Calculated properties

1. AlRu [Pm-3m], argon at the aluminum position (Ar(Al)): r2SCAN (remark: not checked against measurements) formation energy above that of the most favorable Ar site, at the Ru-rich extreme where the formation energy of a native defect falls to zero 0.81 eV, formation energy above that of the most favorable Ar site, at the Al-rich extreme where the formation energy of a native defect falls to zero 2.71 eV, formation energy relative to the most stable Ar site, at the midpoint of the chemical potential range 1.76 eV
2. MoSi2 [I4/mmm], Ar substituting for Mo in an off-center position: r2SCAN (remark: not checked against measurements; may not be converged with the cell's size) formation energy above that of the most favorable Ar site, at the Mo-rich extreme where the formation energy of a native defect falls to zero 6.55 eV, formation energy above that of the most favorable Ar site, at the Si-rich extreme where the formation energy of a native defect falls to zero 0.00 eV, formation energy relative to the most stable Ar site, at the midpoint of the chemical potential range 2.12 eV
3. Al2Cu [I4/mcm], Ar substituting for Cu in an off-center position: r2SCAN (remark: not checked against measurements; a host atom left its site as it relaxed) formation energy above that of the most favorable Ar site, at the Cu-rich extreme where the formation energy of a native defect falls to zero 2.73 eV, formation energy above that of the most favorable Ar site, at the Al-rich extreme where the formation energy of a native defect falls to zero 1.40 eV, formation energy relative to the most stable Ar site, at the midpoint of the chemical potential range 2.07 eV
4. Al3Sc [Pm-3m], argon at the scandium position (Ar(Sc)): r2SCAN (remark: not checked against measurements) formation energy above that of the most favorable Ar site, at the Al-rich extreme where the formation energy of a native defect falls to zero 0.00 eV, formation energy above that of the most favorable Ar site, at the Sc-rich extreme where the formation energy of a native defect falls to zero 1.58 eV, formation energy relative to the most stable Ar site, at the midpoint of the chemical potential range 0.00 eV